First-principles data

Formula	Symmetry	Case	Method	Density of states within about 0.2 eV of the Fermi level [states/eV per atom]	Spin polarisation near the Fermi level [%]	Largest spin moment on one atom [μB]
hexagonal CrPt3(0001) surface	P6_3/mmc, #194	slab thickness = 4.5 Å	DFT-PBEsol	1.643	35.61	2.796